DFT results

When HfZrCo₆B₄ (space group No. 191) is calculated with DFT-PBE, the calculated band gap is 0.0 eV.
When Rb₂CO₃ (dirubidium carbonate) (space group No. 14) is calculated with DFT-r2SCAN, the calculated band gap is 4.2 eV.
When KCuSe (space group No. 194) is calculated with DFT-HSE06, the calculated band gap is 1.4 eV.
When V₄C₂N (space group No. 13) is calculated with DFT-r2SCAN, the calculated band gap is 0.0 eV.
When Lu(OH)Cl2 (space group C2/m) is calculated with r2SCAN+D4, the calculated band gap is 4.5 eV.
When K₂CuNbSe₄ (space group No. 70) is calculated with DFT-HSE06, the calculated band gap is 2.5 eV.
We ran r2SCAN+U on VAsO₄ (space group No. 109) and found that its calculated band gap is 0.3 eV.
When Al₃O₄F (space group No. 9) is calculated with DFT-HSE06, the calculated band gap is 7.5 eV.
We ran DFT-HSE06 on RuTa₂S₄ (space group No. 58) and found that its calculated band gap is 0.0 eV.
We ran DFT-HSE06 on RbK₂Mo₃As₃ (space group No. 11) and found that its calculated band gap is 0.3 eV.
When CaCu₄P₂ (space group No. 136) is calculated with DFT-r2SCAN, the calculated band gap is 0.0 eV.
When Lu3O3ClF2 (space group P-3m1) is calculated with DFT-PBE, the calculated band gap is 4.9 eV.
When high-temperature Li₃InBr₆ is calculated with DD-RSH-CAM with spin-orbit coupling, the calculated band gap is 4.7 eV.
When NaSbTeO₆ (space group No. 4) is calculated with DFT-HSE06, the calculated band gap is 2.8 eV.
When Ba₂MgH₆ (space group No. 164) is calculated with GW (G₀W₀@HSE06), the calculated band gap is 5.1 eV.
When BaSrSi₂O₆ (space group No. 4) is calculated with DFT-HSE06, the calculated band gap is 6.3 eV.